Calculated properties

quartz (silicon dioxide) (P3221), Ag(i), charge 0, spin 1/2, about C2 symmetry, nucleus: O with 2 Si at 1.63 to 1.64 Å and 1 Ag at 2.36 Å, 2.36 Å from the atom with the most spin, mean of 2 alike
functional: r2SCAN on HSE06 geometries
remark: this charge is never the stable one
quadrupole coupling eQVzz/h of ¹⁷O: -5.23 MHz
net spin on the atom (in its Voronoi cell): 0.018 electrons

abstraction HfCl4(g) + CH3(g) → HfCl3(g) + CH3Cl(g)
functional: CCSD(T)//ωB97X-D3(BJ)
remark: the same calculation in ωB97M-V missed its lab check on transition metals' reaction enthalpies; strong spin-orbit coupling is left out
reaction enthalpy at 298 K: 154.9 kJ/mol

gallium(III) arsenide (F-43m), recoiling As atom, bonded to 4 Ga, 144-atom cell at 0 K, kicked about 3° off [111], 68° from pointing at a bonded neighbour, on a line that passes 2.1 Å from the Ga atom 4.2 Å ahead, one trajectory after a recoil of 11.9 eV
functional: RPBE on r2SCAN geometries
remark: not checked against measurements
potential energy over the perfect crystal's (at the trajectory's highest frame): 9.19 eV

Cl* on clean Ag(111), coverage 0.87 per nm²
functional: RPBE
shortest bond from adsorbate Cl to surface Ag: 2.70 Å

zinc-blende InAs (F-43m), Sn on As's site, charge -1
functional: r²SCAN
remark: the host's gap nearly or wholly closes in this functional
stretching force constant between Sn and In (the 4 nearest In): 6.8 eV/Å²

single Sn atom on freestanding pristine monolayer PtS2 in the 1T phase
functional: HSE06+rVV10 on r2SCAN+rVV10 geometries
remark: the same calculation in r2SCAN+rVV10 missed its lab check; may not be converged
binding energy (at its deepest site, against the free atom, positive if bound): 2.30 eV
energy relative to the free atom (at the transition state for passing through): 0.95 eV

amorphous Ga-Zn oxide (Ga:Zn = 1:1), Ga atom (with a share of the trapped electrons; neighbours O at 1.88, 1.88 and 1.92 Å; nearest metal Ga at 2.48 Å; 4.72 Å from the defect) at an O vacancy holding one H (charge -1; as H on metal; the missing O was bonded to 2 Ga and 1 Zn; nearest metals Ga at 1.9 Å, Zn at 1.9 Å, Ga at 2.4 Å, Zn at 3.2 Å and Ga at 3.3 Å)
functional: HSE06 ΔSCF on r2SCAN geometries
remark: not checked against measurements; a learned potential made the glass; metals trap two of the electrons, and in HSE06 such forms are almost never as stable as charge +1; without the cell's charged background, about 0.2 eV higher per unit of positive charge
core-level Ga 2p binding-energy shift (relative to its element's mean in the defect-free film): -0.80 eV

clean ruthenium (0001) surface, ordered monolayer of the thiol C11H22S (R-SH → RS* + ½ H2, R = undec-10-enyl), 5.29 molecules per nm², 1 per cell
functional: rev-vdW-DF2
number of gauche bonds in the tails: 0 per cell
mean number of bonds to the surface: 3 per molecule
mean bond length from the molecule's S to the surface's Ru: 2.34 Å

otherwise clean Si(001)-2×1 under +3.0% in-plane strain, reaction Cl* + H* → HCl(g) (recombinative desorption) at neighbouring atoms of two dimers in one row (Si-Cl and Si-H), 2.51 nm² cell
functional: rev-vdW-DF2//r2SCAN+rVV10
remark: not checked against measurements; a bare dimer is flat rather than buckled in some state; on this stretched face a flat dimer may be lower
reaction energy (to the separated products): 2.58 eV
reaction energy (to the adsorbed products, before desorption): 2.14 eV
desorption energy of the gaseous product: 0.43 eV

wurtzite Al0.75Sc0.25N doped with Zn on 6.25% of cation sites and charge-compensated by vacancies on 2.08% of the N sites, stress-free, one quasi-random Al33Sc12Zn3N47 cell, lowest unconstrained path found for polarization reversal in 48 formula units
functional: GGA-PBEsol
remark: not checked against measurements
switching barrier: 67.0 meV per formula unit

gas-phase electron-impact dissociative ionization BiS + e⁻ → S⁺ + Bi + 2e⁻
functional: ωB97M-V//ωB97X-D3(BJ)
remark: not checked against measurements
thermochemical threshold energy at 0 K: 13.68 eV

LaF3 (bulk) (P-3c1), etch reaction LaF3(s) + 3 HCl(g) → LaCl3(g) + 3 HF(g)
functional: RPBE//r2SCAN+rVV10
remark: only r2SCAN+rVV10 has a lab check's verdict
overall reaction energy per atom removed: 2.70 eV

gas-phase reaction SnMe3(SiH3) → SnMe2(SiH3) + Me
functional: a collision-limit estimate on CCSD(T)//PBE0-D3(BJ)
remark: not checked against measurements
log10 of an upper bound on the high-pressure rate constant in s⁻¹ (200 °C): -12.8
log10 of an upper bound on the high-pressure rate constant in s⁻¹ (300 °C): -7.3
log10 of an upper bound on the high-pressure rate constant in s⁻¹ (400 °C): -3.4

Al,Ta co-doped antipolar orthorhombic Pbca HfO2 with 12.5% Al and 12.5% Ta on the cation sites, stress-free, one quasi-random Hf24Al4Ta4O64 cell
functional: GGA-PBEsol
remark: not checked against measurements
energy relative to the polar Pca21 phase: 14.3 meV per formula unit

monoclinic (P21/c) HfO2 with La on 3.12% of the cation sites, Sc on 3.12% of the cation sites and compensating vacancies on 1.56% of the O sites, stress-free, one quasi-random Hf30LaScO63 cell
functional: GGA-PBEsol
remark: not checked against measurements
calculated band gap (counting any defect levels): 3.52 eV

monoclinic hafnia, In(Hf)-V(O) pair, on the O site with 3 Hf neighbours at a mean 2.08 Å, net spin 0 μB at charge -1 and 1 μB at charge -2
functional: HISS
remark: the host also self-traps holes; such values missed their lab check
emission width at 0 K (hole capture at charge -2): 0.50 eV

the gas-phase reaction GaMe3 + HF → GaMe2F + CH4
functional: transition-state theory on r2SCAN-D4//PBE0-D3(BJ)
remark: not checked against measurements; the barrier from the reactants' complex may be much higher
log10 of the rate per molecule in s⁻¹ under 100 Pa of the co-reactant (200 °C): 3.5
log10 of the rate per molecule in s⁻¹ under 100 Pa of the co-reactant (300 °C): 3.4
log10 of the rate per molecule in s⁻¹ under 100 Pa of the co-reactant (400 °C): 3.4

conversion of [WO2F3(OH)]²⁻ and HF to [WO2F4]²⁻ and H2O in the aqueous phase
functional: PBE0-D3(BJ)/SMD//B3LYP-D4 with no outer waters
remark: not checked against measurements, and ωB97M-V/SMD's mean absolute error on binding constants is 8.1 log units
log10 of the equilibrium constant at 25 °C: 7.8

aqueous conversion of [CuI(H2O)3] (distorted tetrahedral, singlet) to [CuI(H2O)2] (trigonal planar, singlet), balanced by liquid water
functional: LC-ωPBE-D3(BJ)/SMD//B3LYP-D4 with no outer waters
remark: not checked against measurements
standard Gibbs energy change at 25 °C: -9.8 kJ/mol

La2Zn5Sn (Cmcm), r2SCAN structure, axes a < c < b
functional: HSE06 + Boltzmann transport with a constant mean free path
remark: not checked against measurements
transverse orbital magnetoresistance Δρ/ρ (averaged over three axes, with field times mean free path at 100 T nm): 3.0 %
transverse orbital magnetoresistance Δρ/ρ (averaged over three axes, with field times mean free path at 1000 T nm): 73 %
longitudinal orbital magnetoresistance Δρ/ρ (averaged over three axes, with field times mean free path at 100 T nm): 1.6 %
longitudinal orbital magnetoresistance Δρ/ρ (averaged over three axes, with field times mean free path at 1000 T nm): 30 %

4H-silicon carbide, Mg(Si)-V(C) pair, 4H polytype, charge +1, spin 1/2, on the hexagonal site of Si and the quasi-cubic site of C, about C1 symmetry, nucleus: C with 3 Si at 1.85 to 1.86 Å and 1 Mg at 2.21 Å, with the most spin
functional: r2SCAN on HSE06 geometries
net spin on the atom (in its Voronoi cell): 0.493 electrons

gas-phase abstraction Ru(EtCp)2 + CH3 → Ru(cyclo[C(CH2CH2)CHCHCHCH])(EtCp) + CH4
functional: ωB97M-V//ωB97X-D3(BJ)
remark: this method missed its lab check on transition metals' reaction enthalpies
reaction enthalpy at 298 K: -17.5 kJ/mol
Gibbs energy of reaction at 100 °C and 1 bar: -18.4 kJ/mol
Gibbs energy of reaction at 200 °C and 1 bar: -18.9 kJ/mol
Gibbs energy of reaction at 300 °C and 1 bar: -19.4 kJ/mol
Gibbs energy of reaction at 400 °C and 1 bar: -19.9 kJ/mol

polar orthorhombic (Pca21) Hf0.5Zr0.5O2 with Ca on 3.12% of the cation sites and compensating vacancies on 1.56% of the O sites, (001) film at 0% biaxial strain, one quasi-random Zr16Hf15CaO63 cell, uniform polarization reversal with oxygen crossing the cation planes, through Pbcm
functional: r2SCAN+rVV10
remark: not checked against measurements
switching barrier: 152.3 meV per formula unit
energy of the reversed state relative to the start, with the dopants left in place: 0.8 meV per formula unit
spontaneous polarization (half the charge switched along c): 66.0 μC/cm²

Cl occupying the oxygen site in amorphous 2:1:1 In-Ga-Zn oxide, at an O site originally bonded to Ga at 1.84 Å, Zn at 1.86 Å, In at 2.14 Å
functional: HSE
remark: a learned potential made the glass; not checked against measurements; one site in one model; includes a lasting rearrangement of the glass
reaction energy of filling the O vacancy (negative if favourable) (from ½Cl2, charge 0 when empty and +1 when filled, Fermi level at the conduction band minimum): -2.31 eV
reaction energy of filling the O vacancy (negative if favourable) (from ½Cl2, charge +2 when empty and +1 when filled, Fermi level at the conduction band minimum): -1.81 eV

pristine W(110), reaction MoOCl4 → MoOCl3* + Cl* at a full inhibitor layer of trimethoxy(propyl)silane (bound by Si(nPr)(OMe)3 → SiC5H13O2* + CH2O* + ½ H2; 2.0 per nm²), less one molecule per cell,, 1.48 nm² cell, gas at 10 Pa
functional: transition-state theory on rev-vdW-DF2//r2SCAN+rVV10
remark: not checked against measurements; an unconfirmed saddle; other bonds change too; the product can fall back, so it assumes a further step that takes 1 s; the reference layer relaxed to a lower form; with estimated vibrations
log10 of the net rate per site in s⁻¹, ignoring competing reactions (250 °C): 3.9
log10 of the net rate per site in s⁻¹, ignoring competing reactions (400 °C): 3.3
log10 of the net rate per site in s⁻¹, ignoring competing reactions (550 °C): 2.7

entrance-channel complex of the gas-phase MoF5 + CH3 → MoF4 + CH3F abstraction, triplet
functional: PW6B95-D3(BJ)//ωB97X-D3(BJ)
remark: not checked against measurements
enthalpy at 298 K relative to the separated reactants: -31.4 kJ/mol

interstitial carbon at an asymmetric grain boundary in bcc molybdenum (Σ23, 40.5°, (5 -14 3)∥(-5 -13 6)), site ranked 2 of 82 from the most stable by a learned potential, 0.66 solute atoms per nm²
functional: RPBE
remark: not checked against measurements
segregation energy from its most stable site in bulk Mo (negative if bound): -2.18 eV

β-silicon nitride, Nb(Si), net spin 0 μB at charge +1 and 1 μB at charge 0
functional: DD-r2SCAN
remark: such values missed their lab check
emission width at 0 K (electron capture at charge +1): 0.56 eV
emission width at 0 K (hole capture at charge 0): 0.56 eV

Rh(acac)(cod) adsorbed on Rh(111), acac: acetylacetonate, cod: 1,5-cyclooctadiene
functional: detailed balance with unit sticking on optB88-vdW//rev-vdW-DF2
remark: the same calculation in rev-vdW-DF2 missed its lab check on binding energies
log10 of the desorption rate constant in s⁻¹ (200 °C): -9.2
log10 of the desorption rate constant in s⁻¹ (300 °C): -4.1
log10 of the desorption rate constant in s⁻¹ (400 °C): -0.5

one boron atom incorporated on the titanium sublattice of Ti5Si3 at 1.1 Å below the Si/Ti-terminated (0001) face, B relaxes off the site
functional: BEEF-vdW on rescaled rev-vdW-DF2 geometries
remark: the same calculation in rev-vdW-DF2 missed its lab check on pure metals
substitution energy (B taken from gaseous BH3 minus 3/2 H2, Ti returned to solid Ti): 2.13 eV
segregation energy (from the like site 3.8 Å deep, negative if this site is favored): 0.04 eV

bare TiN(100) vs. a-SiO2, σ(OH) = 4.1 nm⁻², initial uptake of tricarbonyl(1,3-cyclohexadiene)ruthenium after the inhibitor acetic acid (100 Pa; a layer with a one-molecule gap in each cell wherever it stays), precursor at 10 Pa
functional: transition-state theory on r2SCAN+rVV10 (no better than guessing on published processes)
remark: this method missed its lab check on sticking probabilities; first steps on ideal surfaces, not a film's selectivity; one patch of a glass that a learned potential made; the limits are for a further step that takes 1 s or no time; the slab has a lower form; this approach missed its lab check on selectivity; uptake on TiN(100) is rough
lower limit of log10 of the uptake rate on TiN(100) over that on SiO2 (150 °C): -0.1
lower limit of log10 of the uptake rate on TiN(100) over that on SiO2 (250 °C): -3.0
upper limit of log10 of the uptake rate on TiN(100) over that on SiO2 (150 °C): 7.0
upper limit of log10 of the uptake rate on TiN(100) over that on SiO2 (250 °C): 5.1

Ni(CH2CHCH2)(CH2CHCH) on the Ni/Si-terminated (111) surface of NiSi
functional: rev-vdW-DF2
net Bader charge on the adsorbate: -1.80 e
work function change on adsorption (one adsorbate per 1.16 nm²): -0.85 eV
highest harmonic wavenumber of the adsorbate: 3125 cm-1